| Formula | Case | Method | Remark | Result |
|---|---|---|---|---|
| a-In–Ga–Zn–O with cation ratio In:Ga:Zn = 2:1:3 | O atom (neighbours Ga at 1.84 Å (which has 4 O), Zn at 1.95 Å (4 O), In at 2.19 Å (6 O); 3.5 Å from the defect) at an O vacancy holding one H (charge -1; as H on metal; the missing O was bonded to 1 In, 1 Ga and 2 Zn; nearest metals In at 1.9 Å, Ga at 1.9 Å, Zn at 2.4 Å, Zn at 2.4 Å and Zn at 3.4 Å) | r²SCAN ΔSCF | not checked against measurements; a learned potential made the glass; it may ionize in a larger cell; metals trap two of the electrons, and in HSE06 such forms are almost never as stable as charge +1; without the cell's charged background, about 0.2 eV higher per unit of positive charge | core-level O 1s binding-energy shift (relative to its element's mean in the defect-free film) -0.11 eV |
| dissociative attachment process e + GeBrI2 → I + GeBrI⁻ in the gas phase | - | CCSD(T)//ωB97X-D3(BJ) | not checked against measurements | thermochemical threshold energy at 0 K -0.87 eV |